compound; symmetry; case; functional; remark; Y 3d core-level shift relative to the same site in the perfect crystal [eV]; Y 3d core-level binding energy shift relative to the average over Y sites in the perfect crystal [eV]
cubic yttria; Ia-3; F-F pair (F_O–F_O), charge 0, atom: Y with 4 O at 2.21 to 2.32 Å and 2 F at 2.32 to 2.56 Å, 2.2 Å from the defect; HSE06 ΔSCF on r2SCAN geometries; such values missed their lab check, which had only other elements; -0.04; -0.07